DFT results

gas-phase electron-impact dissociative ionization AsClBr2 + e⁻ → Cl⁺ + AsBr2 + 2e⁻; ωB97M-V//ωB97X-D3(BJ) (remark: not checked against measurements); 0 K thermochemical limit for the reaction: 16.08 eV
electron-impact dissociative attachment of CoH(CO)3 gas forming Co(CO)3 and H⁻; PBE0-D3(BJ)//ωB97X-D3(BJ) (remark: not checked against measurements; the double hybrid and the other functionals disagree); 0 K thermochemical limit for the reaction: 1.57 eV
gas-phase dissociative electron attachment e⁻ + TeMe(NHMe) → TeMe⁻ + NHMe; B2GP-PLYP-D3(BJ)//ωB97X-D3(BJ) (remark: not checked against measurements); 0 K thermochemical limit for the reaction: 0.32 eV
gas-phase dissociative ionization e⁻ + PHEt → PEt⁺ + H + 2 e⁻; PBE0-D3(BJ)//ωB97X-D3(BJ) (remark: not checked against measurements); 0 K thermochemical limit for the reaction: 11.18 eV
dissociative ionization of gas-phase CHF2OCH3 by electron impact to give CHF2OCH2⁺ + H + 2e⁻, parent molecule: difluoromethyl methyl ether; PBE0-D3(BJ)//ωB97X-D3(BJ); 0 K thermochemical limit for the reaction: 11.93 eV
gas-phase dissociative electron attachment e⁻ + c-Si5H10 → H9Si5 (SMILES [SiH]1[SiH2][SiH2][SiH2][SiH2]1) + H⁻, parent molecule: cyclopentasilane; r2SCAN-D4//ωB97X-D3(BJ) (remark: not checked against measurements); 0 K thermochemical limit for the reaction: 2.78 eV
electron-impact ion-pair formation of Mn⁺ and F⁻ from gas-phase MnF; ωB97M-V//ωB97X-D3(BJ) (remark: not checked against measurements); 0 K thermochemical limit for the reaction: 8.63 eV
dissociative ionization of gas-phase AlH3(OH2) by electron impact to give AlH2(OH2)⁺ + H + 2e⁻; PBE0-D3(BJ)//ωB97X-D3(BJ) (remark: not checked against measurements); 0 K thermochemical limit for the reaction: 9.22 eV